Simulation summary

Formula & Case & Theory & Remark & Isotropic hyperfine interaction constant of the ¹⁷O nucleus [MHz] & Principal ¹⁷O HFCC (smallest in magnitude) [MHz] & Intermediate-magnitude principal value of the ¹⁷O hyperfine tensor [MHz] & Largest-magnitude principal component of the oxygen-17 hyperfine interaction [MHz] \\
\hline
reduced-density amorphous InGaZnO$_{4}$ (ρ = 5.24 g cm⁻³) & O atom (neighbours Zn at 1.95 Å (which has 4 O), Zn at 1.95 Å (4 O), In at 2.16 Å (5 O), In at 2.29 Å (4 O); 4.57 Å from the defect) at an O vacancy holding one H (charge 0; as H on metal; the missing O was bonded to 1 In, 1 Ga and 1 Zn; nearest metals Zn at 1.9 Å, In at 2.3 Å, Ga at 3.2 Å, In at 3.7 Å and In at 3.8 Å) & HSE06 on r2SCAN geometries & not checked against measurements; a learned potential made the glass; it may ionize in a larger cell; this form is never the stable one in HSE06 & -122 & -119 & -122 & -125 \\